Simulation summary

Crystal, Symmetry, Case, Method, Work function φ [eV]
(130)-oriented Nb3AlC surface, "Cmcm, #63", -, DFT-PBEsol, 4.42
(10-17)-oriented Tm2InTe surface, "R-3m, #166", -, DFT (r2SCAN), 3.95
CaRh3B2, P6/mmm, (20-21) surface, DFT (r2SCAN), 3.64
(10-14)-oriented L11 PdAg surface, -, -, r2SCAN+rVV10, 4.81